compound	symmetry	case	theory	computed band-gap energy [eV]
orthorhombic RbKAlF5	Pmmm	+3% shear strain between [010] and [100]	HSE06	8.46
Ta2Pd	P4/nmm	+2.25% shear strain between [001] and [100]	HSE06	0.00
Ba4SSe3	P4/mmm	-	PBEsol	1.82
monoclinic Ca2Mg2Ag3AuZn2	C2	-	r²SCAN	0.00